Computed values

Formula & Case & Functional & Remark & Result \\
\hline
amorphous oxide with a metal composition of In:Ga:Zn = 2:1:3 & O atom (bonded to 2 In and 2 Zn at 2.00 to 2.18 Å), quenched structure 6, no defects & HSE06 on r²SCAN geometries & such values missed their lab check; a learned potential made the glass & oxygen-17 quadrupolar coupling C_Q 1.87 MHz \\
a-In$_{2}$O$_{3}$ & O atom (bonded to 4 In; 2.56 Å from the defect) at an O vacancy (charge +2; the missing O was bonded to 3 In; nearest metals In at 2.2 Å, In at 2.4 Å, In at 2.6 Å, In at 3.0 Å and In at 3.4 Å) & DFT-r2SCAN & such values missed their lab check; a learned potential made the glass & oxygen-17 quadrupolar coupling C_Q 1.67 MHz; EFG tensor asymmetry 0.85 \\
amorphous In-Zn oxide (In:Zn = 2:1) & O atom (bonded to 2 In and 1 Zn; to 2 In and 2 Zn without the defect; 2.15 Å from the defect) at an O vacancy (charge +2; the missing O was bonded to 4 In; nearest metals In at 2.4 Å, In at 2.4 Å, In at 2.7 Å, In at 2.9 Å and Zn at 3.6 Å) & LAK on r²SCAN geometries & such values missed their lab check; a learned potential made the glass & oxygen-17 quadrupolar coupling C_Q 4.74 MHz \\
amorphous In-Zn mixed oxide with a molar In-to-Zn ratio of 1:2 & O atom (bonded to 1 In and 3 Zn at 1.94 to 2.10 Å) (the lower in coupling of 2 such), quenched structure 4, no defects & HSE06 on r²SCAN geometries & such values missed their lab check; a learned potential made the glass & oxygen-17 quadrupolar coupling C_Q -3.46 MHz \\
amorphous In-Ga mixed oxide with a molar In-to-Ga ratio of 2:1 & O atom (bonded to 3 In; 2.76 Å from the defect) at interstitial H (charge -1; as H on metal; nearest metals In at 1.7 Å, In at 2.7 Å, In at 2.9 Å, In at 3.3 Å and In at 3.4 Å) & DFT-r2SCAN & such values missed their lab check; a learned potential made the glass; usually not the lowest form at this charge; includes a lasting rearrangement of the glass & oxygen-17 quadrupolar coupling C_Q 4.47 MHz; EFG tensor asymmetry 0.30 \\
amorphous oxide with a metal composition of In:Ga:Zn = 1:4:1 & O atom (bonded to 2 In, 1 Ga and 1 Zn; to 1 In, 1 Ga and 1 Zn without the defect; 2.68 Å from the defect) at an O vacancy holding two H (charge +2; as one H on metal and a hydroxyl; the missing O was bonded to 1 In, 1 Ga and 2 Zn; nearest metals Zn at 1.9 Å, Zn at 2.0 Å, Ga at 2.2 Å, In at 2.4 Å and Ga at 3.5 Å) & HSE06 on r²SCAN geometries & such values missed their lab check; a learned potential made the glass; the structure isn't a minimum in HSE06; the sign means little, as η is near 1 & oxygen-17 quadrupolar coupling C_Q 4.02 MHz \\
melt-quenched amorphous InGaZnO$_{4}$ (quench rate 3 K/ps) & O atom (bonded to 2 In, 1 Ga and 1 Zn; 3.08 Å from the defect) at an O vacancy with one H 2.3 Å away (charge -1; as H on metal; the missing O was bonded to 2 In and 1 Ga; the metals nearest to the vacant site are Ga at 1.4 Å, In at 1.8 Å, In at 2.2 Å, Ga at 3.3 Å and Zn at 3.5 Å) & DFT-r2SCAN & such values missed their lab check; a learned potential made the glass; metals trap two of the electrons, and in HSE06 such forms are almost never as stable as charge +1 & oxygen-17 quadrupolar coupling C_Q 2.60 MHz; EFG tensor asymmetry 0.64 \\
amorphous Ga-Zn mixed oxide with a molar Ga-to-Zn ratio of 5:1 & O atom (bonded to 3 Ga at 1.83 to 1.90 Å), quenched structure 8, no defects & HSE06 on r²SCAN geometries & such values missed their lab check; a learned potential made the glass & oxygen-17 quadrupolar coupling C_Q 4.55 MHz \\
amorphous oxide with a metal composition of In:Ga:Zn = 3:2:1 & O atom (bonded to 3 In and 1 Ga; 3.19 Å from the defect) at an O vacancy holding one H (charge -1; as H on metal; the missing O was bonded to 1 In, 1 Ga and 1 Zn; nearest metals Zn at 1.9 Å, Ga at 1.9 Å, In at 2.2 Å, Ga at 3.2 Å and In at 3.7 Å) & DFT-r2SCAN & such values missed their lab check; a learned potential made the glass; metals trap two of the electrons, and in HSE06 such forms are almost never as stable as charge +1; the sign means little, as η is near 1 & oxygen-17 quadrupolar coupling C_Q -3.08 MHz; EFG tensor asymmetry 0.94 \\
amorphous In-Ga mixed oxide with a molar In-to-Ga ratio of 1:2 & O atom (bonded to 2 Ga; to 1 In and 2 Ga without the defect; 1.43 Å from the defect) at an O vacancy (charge +2; the missing O was bonded to 1 In and 2 Ga; nearest metals In at 2.4 Å, Ga at 2.5 Å, Ga at 2.6 Å, Ga at 2.8 Å and Ga at 3.2 Å) & DFT-r2SCAN & such values missed their lab check; a learned potential made the glass; includes a lasting rearrangement of the glass & oxygen-17 quadrupolar coupling C_Q -6.13 MHz; EFG tensor asymmetry 0.54 \\
amorphous In-Ga-Zn oxide (In:Ga:Zn = 2:3:1) & O atom (bonded to 1 In, 1 Ga and 1 Zn; 3.46 Å from the defect) at an O vacancy (charge 0; the missing O was bonded to 2 Ga and 1 Zn; nearest metals Ga at 1.5 Å, Zn at 1.8 Å, In at 2.5 Å, Ga at 3.0 Å and Zn at 3.2 Å) & DFT-r2SCAN & such values missed their lab check; a learned potential made the glass; the sign means little, as η is near 1 & oxygen-17 quadrupolar coupling C_Q -3.12 MHz; EFG tensor asymmetry 0.93 \\
amorphous In-Zn oxide (In:Zn = 1:1) & O atom (bonded to 4 In; 2.80 Å from the defect) at an O vacancy holding two H (charge +2; as one H on metal and a hydroxyl; the missing O was bonded to 2 In and 2 Zn; nearest metals Zn at 1.9 Å, In at 2.1 Å, Zn at 2.6 Å, In at 3.0 Å and In at 3.6 Å) & HSE06 on r²SCAN geometries & such values missed their lab check; a learned potential made the glass & oxygen-17 quadrupolar coupling C_Q 1.89 MHz \\